Calculated properties

When tetragonal Y3IrZn2 in P4/mmm is calculated with r²SCAN+D3(BJ)-ATM, the formation energy is -0.6 eV/atom.